Calculated properties

Within r2SCAN+rVV10, a free-standing (001) slab of antipolar orthorhombic (Pbca) ZrO2 with 6 cation layers (indexed on a 10.1 × 5.3 × 5.1 Å cell, bare, doped with 2 N for O and 1 O vacancy per 53 Å² cell, dopants in the second cation layer) (remark: not checked against measurements; includes a lasting rearrangement of the host; includes a move of the O vacancy to the surface; the k-mesh can miss a band edge) is found to have an ionisation energy (face near the dopants) of 7.43 eV, an ionisation energy (far face) of 6.72 eV, an electron affinity (face near the dopants) of 3.83 eV, an electron affinity (far face) of 3.12 eV and a calculated band gap (counting any surface states) of 3.59 eV.

a vacuum-separated Hf0.5Zr0.5O2 (100) slab containing 3 cation planes and constructed from the non-centrosymmetric orthorhombic structure (space group Pca2_1) (spontaneous polarization along c, Hf/Zr/Hf/Zr plane sequence, bare slab) was studied in one-shot HSE06 on r2SCAN+rVV10 orbitals and geometries (remark: not checked against measurements; it may have no barrier to the lower form; only metastable; the k-mesh can miss a band edge), where its ionisation energy (polarization's positive face) equals 7.94 eV, its ionisation energy (polarization's negative face) equals 8.07 eV, its electron affinity (polarization's positive face) equals 2.98 eV, its electron affinity (polarization's negative face) equals 3.11 eV and its calculated band gap (counting any surface states) equals 4.96 eV.